Cd substituting for Au (8-fold site) in Zr4NbAu3 (space group P4/mmm) (1 in 12) was studied in r2SCAN+D3(BJ)+SOC, where its electronic DOS in a window of about ±0.4 eV centered on the Fermi energy equals 1.074 states/eV per atom.
Within r2SCAN, the (001) surface of Mg₂PdSn₂ (space group #141) (19.6 Å thick layer) is found to have a work function Φ of 4.03 eV.
The (010) surface of SeSr₃Te₂ (space group #71) (13.0 Å thick layer) was studied in HSEsol, where its CBM depth below vacuum equals 2.37 eV.
Within GFN1-xTB (tight binding), a neutral germanium vacancy defect (v_Ge) (site 9 of 11) in Ge₁₅Sn (space group #38) (supercell of 32 atoms) is found to have a calculated HOMO-LUMO energy gap ΔEHL of 0.000 eV.
Within LDA+SOC, a 2D sheet of NbRhSe₂Te₂ (space group #6) (2-layer) (remark: doubtful) is found to have a work function Φ of 5.18 eV.
Within HSEsol, C₅Si₄W (space group #160) is found to have an electronic DOS in a window of about ±0.4 eV centered on the Fermi energy of 0.186 states/eV per atom.
Within HSE06@PBE, a 2D sheet of Ga₂SSe (space group #160) (2-layer) is found to have a calculated minimum direct band gap of 2.655 eV.
Within PBEsol+DMFT, calcium on the barium site (Ca_Ba) in Ba₂Nb₅O₉ (space group #123) (on 1 of 4 sublattice sites) is found to have a largest lasting magnetic moment of any d shell in the paramagnetic regime of 0.119 μ_B and a max. d-shell μ_inst of 1.552 μ_B.
Within r2SCAN+D4, a neutral calcium vacancy defect (v_Ca) in AsCaMg₂P (space group #156) (45-atom host supercell, chemical potentials taken from the elemental phases) (remark: doubtful: it includes the strain energy of another functional's geometry) is found to have an energy of formation of 5.66 eV.
Within r2SCAN, AlHf₂Ni₂Sb (space group #122) is found to have a shear modulus (VRH average) of 87.52 GPa, a Hill Young's modulus EH of 217.1 GPa, an elastic stiffness c11 of 267.8 GPa, an elastic stiffness c12 of 77.56 GPa, an elastic stiffness c13 of 75.31 GPa and an elastic stiffness c33 of 261.4 GPa.
LaTa2Ge2C (space group P4/mmm) was studied in PET-MAD-S 1.6 (machine-learned potential), where its mean atomic volume equals 17.9 A^3/atom.
Co₃Ni₃Si₄ (space group #25) was studied in rMS-RPBEl, where its electronic DOS in a window of about ±0.4 eV centered on the Fermi energy equals 0.570 states/eV per atom, its spin polarization near the Fermi level equals -16.53 % and its largest on-site spin moment equals 1.084 μ_B.
Within HISS, the (010) surface of SrCa5S6 (space group C2/m) (18.1 Å film) is found to have a CBM depth below vacuum of 1.97 eV.
Within r2SCAN, the (110) surface of MgPt2Al (space group P4/mmm) (8.2 Å film) is found to have a work function Φ of 4.51 eV.
Within r2SCAN, Ga substituting for Si (next to 6 Pt and 3 Ti) in Ti3Pt4Si4 (space group C2/m) (1 in 12) is found to have an electronic DOS in a window of about ±0.4 eV centered on the Fermi energy of 0.483 states/eV per atom.
The (100) surface of Y3CBi (space group P4/mbm) (6.9 Å film) was studied in v2-sregTM, where its work function Φ equals 2.96 eV.
Within PBEsol+DMFT, a neutral Fe-on-Mg antisite in MgTi2FeIr2Ga2 (space group P-4m2) (32-atom cell) is found to have a largest lasting magnetic moment of any d shell in the paramagnetic regime of 0.861 μ_B and a max. d-shell μ_inst of 1.874 μ_B.
Within r2SCAN, the (100) surface of Br₃Rb₂Tl (space group #71) (9.5 Å thick layer) is found to have a surface energy γ of 0.20 J/m^2.
Within PBEsol+SOC, defect antifluorite CoLi₆O₄ is found to have a largest on-site spin moment of 2.416 μ_B and a maximum on-site orbital magnetic moment (absolute value) of 0.190 μ_B.
Re substituting for Pd in Pd3In (space group Pm-3m) (1 in 24) was studied in SOGGA (remark: doubtful: it includes the strain energy of another functional's geometry), where its substitution energy equals 2.06 eV.
Within HISS, AlN₆Sc₄Y (space group #6) is found to have a calculated maximum gap around the Fermi energy of 1.791 eV and a calculated HOMO-LUMO energy gap ΔEHL of 1.791 eV.
Within HSEsol, the (101̄1) surface of Se₃Ti₂ (space group #167) (10.3 Å thick layer) is found to have an ionisation energy of 5.24 eV.
Within HLE17, InScTe₃ (space group #36) is found to have a reciprocal of the direction-averaged inverse hole effective mass of 0.484 m0.
Within r2SCAN, a neutral palladium vacancy defect (v_Pd) in Pd₂Se₃ (space group #167) (30-atom cell, Se-rich growth conditions) (remark: doubtful: it includes the strain energy of another functional's geometry) is found to have an energy of formation of 0.43 eV.
Within WC, zinc on the indium site (Zn_In) in AgInSe₂ (space group #166) (on 1 of 7 sublattice sites) is found to have an electronic DOS in a window of about ±0.4 eV centered on the Fermi energy of 0.398 states/eV per atom.
Within PBEsol, Zr2TiPd3GeSi2 (space group Imm2) is found to have an onset of the high-absorption region (α ≥ 10/μm) of 1.502 eV, a reflectance at 589 nm of 56.08 %, an index of refraction at 589 nm of 5.371, a 589 nm extinction coefficient of 2.885, an index of refraction at 193 nm of 1.519 and a 193 nm extinction coefficient of 2.739.
The (010) surface of O₃VZn (space group #63) (5.1 Å thick layer) was studied in PBEsol+U+SOC, where its CBM depth below vacuum equals 4.47 eV.
Within v2-sregTM, SrAuAl (space group Pnma) is found to have a calculated electronic band gap of 0.00 eV.
Within r2SCAN+SOC, the (010) surface of InPd₂ (space group #62) (10.4 Å thick layer) is found to have an electronic DOS in a window of about ±0.2 eV centered on the Fermi energy of 0.391 states/eV per atom.
S substituting for Te (8-fold site) in Ni6GeTe2 (space group I4mm) (1 in 8) was studied in r2SCAN, where its electronic DOS in a window of about ±0.4 eV centered on the Fermi energy equals 0.625 states/eV per atom.
The (100) surface of Pb2AuI7 (space group P-1) (8.6 Å film) was studied in PBEsol, where its surface energy γ equals 0.11 J/m^2.
A neutral nickel vacancy defect (v_Ni) (next to 2 Ni, 2 Pt and 8 Zn) in Ni₃PtZn₄ (space group #47) (supercell of 32 atoms) was studied in r2SCAN (remark: doubtful: the average over energy may be far from the value at the Fermi level itself, and can even change the other way), where its electronic DOS in a window of about ±0.4 eV centered on the Fermi energy equals 0.336 states/eV per atom.